First-principles data

1. bare (10-10) face of AlN, C atom (bonded to 2 H, C and Al; one of 2 alike) of intact adsorbed AlEt3, surface coverage 1.08 nm⁻²: r2SCAN ΔSCF on r2SCAN+rVV10 geometries (remark: not checked against measurements; partly dissociated, with a bond stretched by over 18%; at best metastable, as a reacted form is lower) core-level C 1s binding-energy shift (relative to C bonded to 2 H, C and Al in gaseous AlEt3) -0.78 eV, initial-state part of the C 1s shift (relative to C bonded to 2 H, C and Al in gaseous AlEt3) 0.42 eV, final-state (screening) part of the C 1s shift (relative to C bonded to 2 H, C and Al in gaseous AlEt3) -1.20 eV
2. amorphous In-Zn mixed oxide with a molar In-to-Zn ratio of 1:1, H atom (of a hydroxyl; nearest O at 0.978 and 2.05 Å; its O has In at 2.26 Å (which has 5 O), In at 2.27 Å (6 O), In at 2.37 Å (6 O)) at interstitial H (charge +1; as a hydroxyl; nearest metals In at 2.6 Å, In at 2.7 Å, In at 2.7 Å, In at 2.8 Å and In at 2.9 Å): r²SCAN (remark: such values missed their lab check, which had only other elements; a learned potential made the glass) quadrupole coupling C_Q of ²H 0.259 MHz, field-gradient asymmetry η 0.03
3. a-Al2O3/a-In3GaZn2O8 stack, O atom (bonded to 3 Al at 1.83 to 1.93 Å; 4.7 Å from the defect's centre; 4.0 Å into the amorphous Al2O3 from the interface) at an O vacancy (charge +2; 0.4 Å into the amorphous Al2O3 from the interface) in a stack: HSE06 ΔSCF (remark: atoms' shifts narrowly missed their lab check; one small model of the interface; includes a wider rearrangement of the stack; not converged with the cell's size) core-level O 1s binding-energy shift (relative to the mean line inside the amorphous Al2O3 without the defect) 0.93 eV
4. amorphous Ga-Zn oxide (Ga:Zn = 1:1), defect-free, quenched sample 7: LAK ΔSCF on r2SCAN geometries (remark: such values missed their lab check; a learned potential made the glass) change in the mean binding-energy difference O 1s less Ga 2p (relative to crystalline β-Ga2O3) -0.09 eV, change in the mean binding-energy difference O 1s less Zn 2p (relative to crystalline ZnO) -0.28 eV
5. bond-breaking step MoF6* → MoF5* + F* on oxygen-precovered molybdenum (321), 10.8 O nm⁻², surface cell area 1.11 nm²: r2SCAN+rVV10//rev-vdW-DF2 (remark: the same calculation in rev-vdW-DF2 missed its lab check on clean surfaces' barriers; the layer rearranges into a higher form than its reference, and a lower one may exist; further bonds break past the saddle) energy of the transition state relative to the gas-phase reactant -2.00 eV
6. α-cristobalite SiO2(101) with 4.9 single silanols per nm², reaction O-Ti(C5Me5)(OMe)2* + H2O → O-Ti(C5Me5)(OH)(OMe)* + MeOH (co-reactant's ligand exchange; following O-H* + Ti(C5Me5)(OMe)3 → O-Ti(C5Me5)(OMe)2* + MeOH; the grafted Ti is bonded to one O of the surface), 1.63 nm² cell: RPBE//r2SCAN+rVV10 (remark: r2SCAN+rVV10 missed its lab check on barriers) activation barrier (from the adsorbed state) 1.05 eV, transition-state energy (relative to the separated reactants) 0.76 eV, reverse barrier (from the adsorbed products) 0.07 eV, overall barrier (largest rise from any state to a later one, desorption included) 1.05 eV
7. A-type lanthanum sesquioxide, Sb incorporated on the La sublattice (Sb_{La}), total magnetic moment 0 μB for q = +2 and 1 μB for q = +1, metastable configuration at q = +1: HISS (remark: one charge is never the lowest (negative U); one vibration describes it poorly; the host also self-traps holes; such values missed their lab check) emission width at 0 K (hole capture at charge +1) 0.42 eV
8. amorphous In-Zn mixed oxide with a molar In-to-Zn ratio of 5:1, O atom (bonded to 3 In; 3.07 Å from the defect) at an O vacancy holding one H (charge -1; as H on metal; the missing O was bonded to 4 In; nearest metals In at 2.0 Å, In at 2.2 Å, In at 2.3 Å, In at 2.4 Å and Zn at 3.3 Å): r²SCAN (remark: such values missed their lab check; a learned potential made the glass; it may ionize in a larger cell; metals trap two of the electrons, and in HSE06 such forms are almost never as stable as charge +1) quadrupole coupling C_Q of ¹⁷O 4.70 MHz, field-gradient asymmetry η 0.65
9. α-aluminum(III) oxide, La–vacancy defect pair (La_{Al}–v_{O}), total magnetic moment 0 μB for q = +2 and 1 μB for q = +1, metastable configuration at q = +1: DD-r2SCAN (remark: such values missed their lab check) vertical emission energy if radiative (electron capture at charge +2) 3.28 eV, vertical photoionization energy (electron release from charge +1) 6.32 eV, vertical emission energy if radiative (hole capture at charge +1) 3.83 eV, vertical photoionization energy (hole release from charge +2) 6.87 eV
10. Ti3SiC2 (titanium carbosilicide) in P6_3/mmc, Ga diffusion via vacancies, occupying the Si lattice site, associated with a missing Si atom: optB86b-vdW on r2SCAN geometries (remark: not checked against measurements; activation energies built on it missed their lab check) migration barrier (within the (001) plane) 0.88 eV, top of the highest hop in which the guest moves (above the lowest guest-vacancy pair) 0.88 eV
11. an O vacancy in amorphous In-Ga-Zn oxide (In:Ga:Zn = 10:1:1), 177-atom sample no. 5: HISS + transition-state theory with r2SCAN prefactors (remark: a learned potential made the glass; not checked against measurements) log10 of the diffusivity's Arrhenius prefactor in cm²/s (charge +2, 100 to 400 °C) -1.8
12. monoclinic hafnium(IV) oxide, W–H defect pair (W_{Hf}–H_{i}), total magnetic moment 2 μB for q = -1 and 1 μB for q = -2, metastable configuration at q = -2: r²SCAN (remark: one charge would lose its carrier to a band; such values missed their lab check) relaxation energy (charge -1, from the geometry of charge -2) 1.08 eV, Huang Rhys factor (charge -1, from the geometry of charge -2) 36, effective phonon energy (charge -1, along the -1/-2 configuration coordinate) 24 meV, effective phonon energy (charge -2, along the -1/-2 configuration coordinate) 22 meV
13. gas-to-solid reaction forming one TiSi2(s) from TiI4(g) and 6 SiH2Cl2(g), with 4 SiHCl3(g), 2 H2(g) and 4 HI(g) as by-products: ωB97M-V with measured sublimation enthalpies and rev-vdW-DF2's formation energy of the solid (remark: this method missed its lab check) reaction enthalpy at 298 K 0.88 eV
14. perovskite SrZrO3 (1 V_Sr + 2 H_i, 8-f.u. supercell), lowest-energy ordering sampled, stress-free Pm structure, pseudocubic axes labeled so that a ≤ b ≤ c: DFT-LDA (remark: the same calculation in r2SCAN+rVV10 missed its lab check; the cell is polar, so this may be a frozen ferroelectric's response) soft-mode frequency along a 86 cm-1, soft-mode frequency along b 220 cm-1, soft-mode frequency along c 76 cm-1, soft-mode share of the ionic permittivity along a 0.16, soft-mode share of the ionic permittivity along b 0.13, soft-mode share of the ionic permittivity along c 0.10
15. wurtzite GaN in P63mc, Be on Ga's site next to a vacancy of N, charge +2, atom: Ga with 3 N at 1.86 to 1.87 Å, 2.3 Å from the defect: r²SCAN Bader charge of Ga (ground state) 1.49 e, change in the Bader charge of Ga (from the perfect crystal) -0.12 e
16. amorphous InGaZnO4 of low density (4.75 g/cm³), O atom (bonded to 2 Ga and 1 Zn; 3.59 Å from the defect) at interstitial H (charge -1; as a hydroxyl; nearest metals Zn at 2.6 Å, Zn at 2.7 Å, In at 3.0 Å, Ga at 3.5 Å and In at 3.8 Å): LAK on r2SCAN geometries (remark: such values missed their lab check; a learned potential made the glass; the structure isn't a minimum in HSE06; metals trap two of the electrons, and in HSE06 such forms are almost never as stable as charge +1; includes a lasting rearrangement of the glass) quadrupole coupling C_Q of ¹⁷O 5.18 MHz
17. O/Nb(110) with 3.3 O atoms nm⁻² adsorbed on the originally clean surface, reaction 1/2 O2(g) → O(surface), 0.92 nm² surface cell: RPBE//r2SCAN+rVV10 (remark: r2SCAN+rVV10 missed its lab check) mean reaction energy (from zero up to this coverage) -4.52 eV, mean reaction energy (from 1.1 per nm² up to this coverage) -4.57 eV
18. bare AlAs(001)-c(4×4)β, reaction Si2H6(g) → SiH3* + SiH3* (dissociative adsorption) at the two atoms of one dimer (bare As and bare As), centrally placed dimer of its block, 1.28 nm² slab cell: HSE06-D3(BJ)//r2SCAN+rVV10 (remark: not checked against measurements) adsorption energy before reaction (negative if bound) -0.57 eV
19. fluorinated (111)-oriented bixbyite Y2O3 surface with 3.1 μ-F per nm², C atom (in C2H5S; bonded to 3 H and C) of reacted EtSH (split into C2H5S (on Y) and H (on O)), surface coverage 0.52 nm⁻²: r2SCAN ΔSCF on r2SCAN+rVV10 geometries (remark: not checked against measurements; other products may be lower) core-level C 1s binding-energy shift (relative to C bonded to 3 H and C in gaseous EtSH) -1.34 eV, initial-state part of the C 1s shift (relative to C bonded to 3 H and C in gaseous EtSH) -0.31 eV, final-state (screening) part of the C 1s shift (relative to C bonded to 3 H and C in gaseous EtSH) -1.03 eV
20. a free-standing (101) film of 8 cation layers cut from polar orthorhombic (Pca21) ZrO2, polar axis c, with 5 H2O taken up on each face per 37 Å² cell: r2SCAN+rVV10 (remark: not checked against measurements; it may have no barrier to the lower form; only metastable) change from the bulk in the spacing between cation layers 7 and 8 (counted from the polarization's positive face) 1.3 %
21. zinc-blende GaP in F-43m, Cd on Ga's site next to Cd on Ga's site, charge -1, spin 1/2, about C2v symmetry, nucleus: P with 3 Ga at 2.33 to 2.35 Å and 1 Cd at 2.53 Å, 3.92 Å from the atom with the most spin, mean of 2 alike: DD-PBE0 on HSE06 geometries (remark: the isotropic part lacks core polarization) isotropic ³¹P hyperfine coupling a 61.5 MHz, axial ³¹P hyperfine coupling b (A∥ = a + 2b) 45.6 MHz
22. diamond cubic elemental silicon, Al–Ga defect pair (Al_{Si}–Ga_{Si}), net spin moment: 1 μB for charge -1, 0 μB for charge -2: r²SCAN (remark: the pair isn't bound at some charges; such values missed their lab check) emission width at 0 K (hole capture at charge -2) 0.14 eV
23. Ru(0001), with a quarter layer of O in hcp hollows (2×2), band of the antisymmetric Ru-C stretch of CH bonded to two C and Ru (mixed with the skeletal bend at CH bonded to two C and Ru; the higher in wavenumber of 2 such; one mode per cell) at the reacting site after the step RuCp2 → C10H9Ru* + H* (RuCp2 dissociates at a C-H bond of a ring), 1.0 nm² cell: GGA-PBEsol (remark: such values missed their lab check in r2SCAN+rVV10; the product may have lower forms) harmonic wavenumber 469 cm-1
24. fluorine incorporated in place of oxygen in an amorphous Ga-Zn-O network (Ga-to-Zn ratio of 2 to 1), O site originally coordinated by two Ga (1.83, 1.84 Å) and one Zn (2.02 Å), Fermi level at the CBM, referenced to ½F2 and ½O2: DD-PBE0 (remark: a learned potential made the glass; not checked against measurements; one site in one model) formation energy (charge +1) 0.44 eV, formation energy (charge -1) 0.58 eV
25. SiH4 adsorbed on Ru/Si-terminated CsCl-type RuSi(110) precovered with 6.2 CO per nm², 0.97 nm² cell: r2SCAN+rVV10//rev-vdW-DF2 (remark: the same calculation in rev-vdW-DF2 missed its lab check on clean surfaces; it may split as it lands; an adsorbed state may be short-lived) change in adsorption energy from the clean surface (positive if weaker) 0.59 eV
26. Ni3Si in Pm-3m, P trapped at a vacancy of Si, P next to 12 Ni, including the vacancy's formation, P taken from PH3 with release of H2, removed Si referred to the pure element: PBEsol on rescaled r2SCAN geometries (remark: not checked against measurements) solution energy (without zero-point energy) 0.54 eV, solution energy (with zero-point energy from r2SCAN) 0.34 eV
27. c-diindium trioxide, Re incorporated on the In sublattice (Re_{In}), In sublattice position coordinated by 6 O atoms, mean separation 2.19 Å, total spin magnetization 1 μB (charge state +3), 2 μB (charge state +2): r²SCAN (remark: the host also self-traps holes; such energies were too low in their lab check) vertical emission energy if radiative (hole capture at charge +2) 0.11 eV
28. initially clean anatase TiO2(001) after adsorption of 5.5 HCl/nm², removal of one surface atom as TiCl4(g), 1.28 nm² surface cell: r2SCAN+rVV10 (remark: not checked against measurements; a rebuilt layer, which a real surface needn't reach; an upper bound; the starting surface has a lower form) removal energy (at the easiest site found, with any ligands taken from the surface) 3.59 eV
29. V2N (divanadium nitride) in P-31m, Ga incorporated on the vanadium sublattice (Ga_{V}), rich limits from the elemental reference phases or the onset of spontaneous vacancy formation, neglecting secondary compound phases: RPBE on r2SCAN geometries (remark: not checked against measurements) solution energy (V-rich, Ga from bulk Ga) 2.61 eV, solution energy (N-rich, Ga from bulk Ga) 1.34 eV
30. P substituted at the Ta position in non-crystalline Ir45Ta55, average over sites: r²SCAN (remark: a learned potential made the glass) Bader charge of P -0.91 e, Bader volume of P 15.2 Å³, magnetic moment of P 0 μB, distance from P to its nearest atom 2.45 Å
31. clean Ge(111)-(2×2) with adatoms, reaction GaCl3(g) → GaCl2* + Cl* (dissociative adsorption; GaCl2 goes to the Ge rest atom and Cl to the Ge adatom) at an adatom and the nearest rest atom (bare Ge and bare Ge), 1.66 nm² surface cell: transition-state theory on r2SCAN+rVV10 (remark: this method missed its lab check on barriers) log10 of the rate constant of crossing the barrier in s⁻¹ (from the adsorbed state, 300 °C) 9.0, log10 of the rate constant of crossing the barrier in s⁻¹ (from the adsorbed state, 400 °C) 9.5, log10 of the rate constant of crossing the barrier in s⁻¹ (from the adsorbed state, 500 °C) 9.9
32. Ni-decorated Σ9 (114)[1-10] symmetric tilt grain boundary in bcc W, dopant on W site, 1.17 dopant atoms/nm²: LAK + Landauer transport (remark: the same calculation in r2SCAN missed its lab check on pure metals' clean boundaries; the functionals differ widely on the added resistance; may not be converged) specific resistance added to the clean boundary's 0.070 fΩ m², specific resistance 1.61 fΩ m², mean electron reflection probability 55.2 %, Landauer conductance per area 0.3431 ×10¹⁵ S/m²